We ran r2SCAN+rVV10 on Ag(AsF6)2 (space group P-1) and found that its elastic constant C44 is 11.0 GPa, its elastic constant C55 is 13.8 GPa, its elastic constant C66 is 7.7 GPa, its elastic constant C14 is -1.9 GPa, its elastic constant C15 is 0.1 GPa and its elastic constant C16 is 1.0 GPa. We ran r2SCAN on orthorhombic SrMg₅In₂ (space group Immm, #71) and found that its elastic constant C11 is 54.9 GPa, its elastic constant C12 is 20.5 GPa, its elastic constant C13 is 29.5 GPa, its elastic constant C22 is 80.8 GPa, its elastic constant C23 is 15.0 GPa and its elastic constant C33 is 71.4 GPa. When hexagonal YScO₃ (yttrium scandate) (space group P6₃/mmc, #194) is calculated with r2SCAN, the elastic constant C11 is 268 GPa, the elastic constant C12 is 136 GPa, the elastic constant C13 is 112 GPa, the elastic constant C33 is 234 GPa and the elastic constant C44 is 88.9 GPa. We ran r2SCAN on tetragonal HfZrTiIn (space group P4/nmm, #129) and found that its elastic constant C11 is 152 GPa, its elastic constant C12 is 96.4 GPa, its elastic constant C13 is 62.0 GPa, its elastic constant C33 is 135 GPa, its elastic constant C44 is 65.4 GPa and its elastic constant C66 is 96.6 GPa.